Computed values

compound & space group & method & plasma frequency [eV] & rms Fermi velocity [×10⁵ m/s] & resistivity times mean free path [×10⁻¹⁶ Ω m²] & lowest plasma frequency [eV] & highest plasma frequency [eV] & resistivity times mean free path along best axis [×10⁻¹⁶ Ω m²] \\
\hline
Zr₃PdZn₈ & #160 & r²SCAN & 2.07 & 2.77 & 35.2 & 1.94 & 2.31 & 28.6 \\